- methylated a-SiO2 slab modeling SiOCH, bearing 2.8 Si-CH3 groups and 1.4 OH groups per nm², reaction [C2H3O2]* + RuCp2 → C5H5* + [C2H3O2]Ru(C5H5) (RuCp2 = bis(cyclopentadienyl)ruthenium) at a full inhibitor layer of acetic acid (bound by AcOH + OH* → C2H3O2* + H2O; 0.7 per nm²), supercell area 1.45 nm², p_gas = 10 Pa: transition-state theory on rev-vdW-DF2//r²SCAN+rVV10 (remark: not checked against measurements; a higher saddle may lie on the way; from a constrained structure, not a true saddle; one patch of a glass that a learned potential made; the slab may have a lower form; with estimated vibrations) log10 of the surface reaction rate constant relative to the adsorbed state, k in s⁻¹, T = 250 °C -20.9